Simulation summary

| compound | theory | remark | result |
|---|---|---|---|
| one V atom on free-standing monolayer 1H-MoS2 with Re in place of one Mo | HSE06+rVV10 on r²SCAN+rVV10 geometries | the same calculation in r2SCAN+rVV10 missed its lab check | relative energy of the permeation transition state (reference: isolated atom) -1.11 eV; ΔETS for passing through the sheet (ref. adatom on pristine sheet) 0.90 eV |
| isolated Zr atom on suspended graphene with a 555-777 reconstructed double vacancy | RPBE on r²SCAN+rVV10 geometries | the same calculation in r2SCAN+rVV10 missed its lab check | relative energy of the permeation transition state (reference: isolated atom) 0.49 eV; ΔETS for passing through the sheet (ref. adatom on pristine sheet) 1.88 eV |
| one Se atom on free-standing graphene with a divacancy whose 4 rim atoms are replaced by O | r²SCAN+rVV10 | r2SCAN+rVV10 missed the one such barrier measured; bonds of the sheet break open | transition-state energy ETS for penetration (isolated-atom reference) 0.81 eV |
| one F atom interacting with a free-standing 1H-MoS2 monolayer containing one V_S on its top face | RPBE-D3(0) on r²SCAN+rVV10 geometries | r2SCAN+rVV10 missed the one such barrier measured; bonds of the sheet break open; partly strain, at r2SCAN+rVV10's lattice constant | transition-state energy ETS for penetration (isolated-atom reference) 1.86 eV; energy of the penetration transition state referenced to ½ F2 2.84 eV; ETS for crossing the sheet vs an adatom on the pristine sheet 3.30 eV |